Mn4N [#221] ((110) biaxial strain, ε = +3%) was studied in DFT-LDA, where its total magnetic moment per atom equals 0.3 μB per atom. In the lab, unstrained Mn4N (Pm-3m) shows a saturation moment per atom of 0.24 μB. Within DFT-LDA, Li2PbMnCl6 [#2] (120° spiral magnetic order) is found to have a total magnetic moment per atom of 0.0 μB per atom. Hf2VS2Se4 [#164] (+1.6% [0001] uniaxial strain, lateral dimensions fixed) was studied in v2-sregTM, where its total magnetic moment per atom equals 0.1 μB per atom. Within r²SCAN, MnFe6Ge6 [P6/mmm] is found to have a total magnetic moment per atom of 1.3 μB per atom. Within rev-vdW-DF2, Hf3VTe8 [R-3m] (remark: doubtful) is found to have a total magnetic moment per atom of 0.0 μB per atom. MnPtZn2 [#123] (under 2.5 GPa) was studied in GGA-PBEsol, where its total magnetic moment per atom equals 0.9 μB per atom. FePt4PdAs [P4/mmm] was studied in r²SCAN, where its total magnetic moment per atom equals 0.0 μB per atom. AgFe2SbTe4 [#39] was studied in HSE (remark: not the ground state), where its total magnetic moment per atom equals 1.0 μB per atom. Within r2SCAN-L, CoPd3 [#59] (↑↓↑↓ spin order) is found to have a total magnetic moment per atom of 0.0 μB per atom. As measured, CoPd3 (phase not stated) has a saturation moment per atom of 0.85 μB (extrapolated to 0 K and infinite field, magnetic induction). PdCrS4 [#10] was studied in rev-vdW-DF2, where its total magnetic moment per atom equals 0.4 μB per atom. Within SCAN, La2FeRhO6 [#148] is found to have a total magnetic moment per atom of 0.5 μB per atom. Within r²SCAN, CoIr3Ge2 [#156] is found to have a total magnetic moment per atom of 0.2 μB per atom. Mn2PdNi3 [P2/m] was studied in OFR2, where its total magnetic moment per atom equals 1.6 μB per atom. Within GGA-PBEsol, Nb6Co7 μ phase (under 10 GPa) is found to have a total magnetic moment per atom of 0.0 μB per atom. Cs2LiFeCl6 [Fm-3m] was studied in PBEsol+SOC (remark: not the ground state), where its total magnetic moment per atom equals 0.5 μB per atom. Within r2SCAN-L, NbCo2Pt [P4/mmm] is found to have a total magnetic moment per atom of 0.2 μB per atom. MnFe4Pt3Co4 [#47] was studied in rMS-RPBEl, where its total magnetic moment per atom equals 2.0 μB per atom. Within DFT-LDA, WTaCo8Al2 [#156] is found to have a total magnetic moment per atom of 0.1 μB per atom. Co3Ga2SnGe [#15] (ferromagnetic order) was studied in HSE12s, where its total magnetic moment per atom equals 0.7 μB per atom. Within GGA-PBEsol, Mn2NiGa3 [P4/mmm] is found to have a total magnetic moment per atom of 0.7 μB per atom. orthorhombic YCrO3 (-0.8% strain applied along the [100] axis) was studied in vdW-DF (remark: not the ground state), where its total magnetic moment per atom equals 0.6 μB per atom. Within LDA+U, NiCO5 [P1] (spins parallel) is found to have a total magnetic moment per atom of 0.3 μB per atom. Co2Pt [P-3m1] (-1% biaxial strain in the (0001) plane) was studied in r2SCAN-L, where its total magnetic moment per atom equals 1.3 μB per atom. Within PBEsol+SOC, UFeS3 [Cmcm] (+2.4% uniaxial strain along [001]) is found to have a total magnetic moment per atom of 0.4 μB per atom. MnFe8Co3Pt4 [P4mm] was studied in HSEsol, where its total magnetic moment per atom equals 2.2 μB per atom. Within LDA+U, BaFeSeO6 [C2] (spins up-up-down-down) is found to have a total magnetic moment per atom of 0.0 μB per atom. MnSn2O2Cl2 [#12] (parallel spin alignment) was studied in DFT-LDA, where its total magnetic moment per atom equals 0.7 μB per atom. MgCoIrSn [F-43m] (-3% biaxial strain in the (110) plane) was studied in WC, where its total magnetic moment per atom equals 0.0 μB per atom. Within SOGGA, MnAg3 [#123] (shear strain of +3.6% between the [110] and [001] directions) is found to have a total magnetic moment per atom of 0.0 μB per atom. La2CrAlO6 [P4/mmm] (on the lattice of Ac2CrAlO6) was studied in mTASK, where its total magnetic moment per atom equals 0.3 μB per atom. Within HSE, MnSeO4 [#63] ((001) biaxial strain, ε = -0.75%) is found to have a total magnetic moment per atom of 0.8 μB per atom. Within r2SCAN+SOC, hcp Ni [#194] (shear strain of +2.25% between the [0001] and [1-100] directions) is found to have a total magnetic moment per atom of 0.7 μB per atom. In the lab, unstrained Ni (Fm-3m) shows a saturation moment per atom of 0.606 μB (at absolute zero).